Computed values

Formula; Case; Theory; Remark; Fragmentation energy at 0 K [eV]
BiCl2⁻(g) → BiCl(g) + Cl⁻(g); -; ωB97M-V//ωB97X-D3(BJ); not checked against measurements; 1.55
gas-phase dissociation HfCp2Cl2⁺ → HfCpCl2 + Cp⁺; -; ωB97M-V//ωB97X-D3(BJ); not checked against measurements; 3.90
SiF2(OH)⁺ → SiF(OH)⁺ + F (gas phase); -; ωB97M-V//ωB97X-D3(BJ); not checked against measurements; 6.11
gas-phase dissociation SiMeF⁺ → SiMe + F⁺; -; ωB97M-V//ωB97X-D3(BJ); not checked against measurements; 15.02
gas-phase dissociation CH3CO⁻ → CMe + O⁻; parent molecule: acetyl radical; ωB97M-V//ωB97X-D3(BJ); not checked against measurements; 6.71
gas-phase dissociation SiMe(OMe)⁻ → SiMe + OCH3⁻; -; ωB97M-V//ωB97X-D3(BJ); "not checked against measurements; more diffuse functions might bind the anion more; the ion is at best metastable"; 3.27
the gas-phase dissociation SnH3(NCO)⁻ → SnH2(NCO) + H⁻; -; ωB97M-V//ωB97X-D3(BJ); not checked against measurements; 2.92
the gas-phase dissociation La(tBu)Cl2⁻ → La(tBu)Cl + Cl⁻; -; ωB97M-V//ωB97X-D3(BJ); not checked against measurements; 2.82
gas-phase dissociation Rh(EtCp)(C2H4)⁺ → Rh(EtCp)⁺ + C2H4; -; ωB97M-V//ωB97X-D3(BJ); not checked against measurements; 1.61
gas-phase dissociation SiMe(NC4H8)⁺ → Si(NC4H8)⁺ + CH3; ligand: pyrrolidino; ωB97M-V//ωB97X-D3(BJ); not checked against measurements; 1.78
the gas-phase dissociation GeMe3(NHtBu)⁺ → GeMe3 + NHtBu⁺ (rearranged); -; ωB97M-V//ωB97X-D3(BJ); not checked against measurements; 0.91
the gas-phase dissociation As(NH2)⁺ → As + NH2⁺; -; ωB97M-V//ωB97X-D3(BJ); not checked against measurements; 6.31